ruthenium monoaluminide [Pm-3m], unsupported (111) film with a thickness of 1.12 nm, made, 13 atomic layers, both faces Al-terminated, with 6.5 N atoms/nm² adsorbed in an ordered layer on the top face, 300 K, current along [10-1], by projection on atomic spheres
functional: DFT (r2SCAN)
remark: the adsorbed layer is unstable against desorbing as molecules
proportion of the total ballistic conductance G<sub>bal</sub> in atomic plane 9 from the top (a plane of aluminum): 0.4 %

wurtzite AlN [P63mc], Be on Al's site next to Be on Al's site, charge -1, spin 1/2, about Cs symmetry, nucleus: Be with 4 N at 1.77 to 1.84 Å, part of the defect, 1.77 Å from the atom with the most spin
functional: PBEsol on HSE06 geometries
isotropic hyperfine coupling constant for ⁹Be: 3.33 MHz
axial component b of the beryllium-9 hyperfine tensor (A∥ = A<sub>iso</sub> + 2b): -0.81 MHz
e²qQ/h (⁹Be): 0.28 MHz
net spin within the atom's Voronoi cell: -0.003 electrons

β-Si<sub>3</sub>N<sub>4</sub> (0001) facet functionalized with OH at 6.0/nm² and NH at 6.0/nm², surface O atom (bonded to Si, and to Zr of the adsorbate; accepting an H bond from N; 0.1 Å above the adsorbate-free surface's top heavy atom) beside reacted Zr(NEtMe)4 (turned into C12H33N4Zr (with H from the slab, on O)), coverage 0.67 per nm²
functional: HSE06 ΔSCF on r²SCAN+rVV10 geometries
remark: its lab check passed, but had no case like this; the surface is metastable, as it has a lower form; other products may be lower
O 1s binding energy (referenced to the vacuum level of the adsorbate-free surface, calibrated to one measured line): 535.52 eV

hydroxylated α-Al<sub>2</sub>O<sub>3</sub>(0001) surface with 15.3 bridging OH groups per nm², band of the O-H stretch of hydrogen-bonded OH bonded to two Al (one mode per cell) at the reacting site before the step O-H* + O-SiMe2(NMe2)* → (O)2SiMe2* + HNMe2 (earlier: SiMe2(NMe2)2 binds at O-H and loses NMe2 as HNMe2), 1.4 nm² cell
functional: DFT (PBEsol)
mean length of the bonds involved in the stretch: 1.012 Å

perovskite PbTiO3, (111) film at -2% biaxial strain, space group Cm, pseudocubic axes a ≤ b ≤ c
functional: DFT-LDA
remark: not checked against measurements; functionals give different space groups; one mode may be slightly unstable
unit cell parameter a: 3.884 Å
length of lattice vector b: 3.884 Å
c: 3.895 Å
volume per formula unit: 58.72 Å³
average cation–anion–cation bond angle between linked octahedra: 169.3 deg
maximum lattice angle deviation from 90°: 1.3 deg

reaction Rh(cod)(Cp)* → Rh(Cp)* + cod* on Rh(111) precovered with 5.1 H per nm², 1.57 nm² cell, cod: 1,5-cyclooctadiene
functional: harmonic transition-state theory on optB88-vdW//rev-vdW-DF2
remark: the same calculation in rev-vdW-DF2 missed its lab check on clean surfaces' barriers; DFT didn't follow the whole path; may be too fast, as any rise to the separated fragments isn't counted
decadic logarithm of the forward rate coefficient in s⁻¹ at 200 °C: -0.5
decadic logarithm of the forward rate coefficient in s⁻¹ at 300 °C: 2.1
decadic logarithm of the forward rate coefficient in s⁻¹ at 400 °C: 3.9

amorphous indium gallium zinc oxide with an atomic ratio of In:Ga:Zn = 3:2:1, In atom (bonded to 7 O; to 6 O without the defect; 2.65 Å from the defect) at interstitial H (charge +1; as a hydroxyl; nearest metals In at 2.6 Å, In at 2.7 Å, In at 2.7 Å, Ga at 2.8 Å and In at 3.0 Å)
functional: HSE06 on r²SCAN geometries
remark: such values missed their lab check, which had only other elements; a learned potential made the glass; the sign means little, as η is near 1
¹¹⁵In C_Q: 293 MHz

Ru/o-HfO<sub>2</sub>/Ru stack in short circuit ((111)-oriented Pca2_1 film, (0001)-oriented metal), 6 cation planes thick, hcp Ru strained to fit the film, abrupt single-domain model, polarization counted from cubic fluorite, with 1/2 H added for each outermost cation at its top interface, polarized away from the top interface
functional: RPBE on r²SCAN+rVV10 geometries
remark: not checked against measurements; includes any change in the interface's reconstruction
change in total energy upon H addition to the stoichiometric interface, vs. H<sub>2</sub> at 0 K, uncorrected: -0.14 eV per H added

W at the Σ13 (431)[-111] symmetric tilt grain boundary in fcc Cu, substituting on the most compressed Cu site, one solute atom per 0.98 nm²
functional: DFT (r2SCAN)
remark: this method missed its lab check
E<sub>seg</sub> vs. substitutional solute in bulk Cu (E<sub>seg</sub> < 0: segregation favored): -0.09 eV

interface model of orthorhombic Hf<sub>0.5</sub>Zr<sub>0.5</sub>O<sub>2</sub>(100) on a-SiO<sub>2</sub>, Zr atom (bonded to 6 O at 1.97 to 2.23 Å; 2.4 Å from the defect's centre; 3.8 Å into the orthorhombic Hf0.5Zr0.5O2 from the interface) at an O vacancy (charge +2; 5.9 Å into the orthorhombic Hf0.5Zr0.5O2 from the interface) in a stack
functional: PBEsol ΔSCF on HSE06 geometries
remark: atoms' shifts narrowly missed their lab check; one small model of the interface; the alloy is an ordered stand-in
Zr 3d BE shift with respect to the mean line of pristine o-Hf<sub>0.5</sub>Zr<sub>0.5</sub>O<sub>2</sub>: 0.23 eV
initial-state ΔE<sub>B</sub> of Zr 3d relative to the mean line in orthorhombic Hf<sub>0.5</sub>Zr<sub>0.5</sub>O<sub>2</sub> without the defect: 0.20 eV
final-state binding-energy shift ΔE<sub>final</sub> of Zr 3d w.r.t. the interior average of defect-free o-phase Hf<sub>0.5</sub>Zr<sub>0.5</sub>O<sub>2</sub>: 0.03 eV

amorphous gallium zinc oxide with an atomic Ga:Zn ratio of 5:1, O atom (bonded to 3 Ga; 3.79 Å from the defect) at interstitial H (charge +1; as a hydroxyl; nearest metals Ga at 2.4 Å, Ga at 2.4 Å, Ga at 2.4 Å, Ga at 2.5 Å and Ga at 2.9 Å)
functional: DFT (r2SCAN)
remark: not checked against measurements; a learned potential made the glass; without the cell's charged background, about 0.2 eV higher per unit of positive charge; with the core hole its sign may differ
initial-state O 1s binding energy relative to the average for oxygen in the defect-free film: 0.42 eV
initial-state O 1s core-level binding energy shift relative to the same atom in the defect-free structure: 0.15 eV

rutile germanium oxide, substitutional vanadium on the germanium site, net spin 1 μB at charge 0 and 2 μB at charge -1
functional: DFT (r2SCAN)
remark: such energies were too low in their lab check
Franck-Condon photoionization energy for electron release from charge -1: 1.11 eV
vertical emission energy for recombination of a valence band hole with the defect in charge state -1: 1.39 eV

VSi2 [P6222], interstitial F, most stable site, F next to 1 Si and 2 V
functional: DFT (r2SCAN)
d<sub>min</sub>(F-Si): 1.70 Å
d<sub>min</sub>(F-V): 1.99 Å
distance from F to the nearest ideal Si lattice site: 1.15 Å

ZrO<sub>2</sub>(-111) (monoclinic, hydroxylated, 2.3 terminal OH + 2.3 bridging OH + 2.3 H<sub>2</sub>O per nm²), C atom (in C2H5Zn; bonded to 2 H, C and Zn) of the adsorbed product of the step O-H* + ZnEt2 → O-ZnEt* + C2H6, coverage 0.75 per nm²
functional: r²SCAN+rVV10
remark: the product may have lower forms
C-H bond distance: 1.10 Å
bond distance R(C–C): 1.53 Å
C-Zn bond distance: 1.96 Å
vertical distance above the highest heavy atom of the adsorbate-free surface: 1.6 Å

gas-phase reaction between TaBr<sub>5</sub> and GeH<sub>3</sub> yielding TaBr<sub>4</sub> and GeH<sub>3</sub>Br by abstraction
functional: ωB97X-D3(BJ)
Ta–Br bond distance (reacting bond, first reactant): 2.46 Å
MBO of the reacting Ta–Br bond in reactant 1: 1.15
Hirshfeld charge q_Ta in reactant 1: 0.48 e

oxygen vacancy with incorporated nitrogen near the interface between amorphous Al<sub>2</sub>O<sub>3</sub> and the amorphous InGaZnO<sub>4</sub> beneath it, 0.7 Å into the amorphous InGaZnO4 from interface 2
functional: DFT (r2SCAN)
remark: one site in one model; shallow levels aren't counted; the passivant doesn't stay bonded at the defect; includes a wider rearrangement of the stack; a more oxidized form may be more stable; its depth differs with its charge
q(E<sub>F</sub> = E<sub>VBM</sub>), a-InGaZnO<sub>4</sub>: 5 e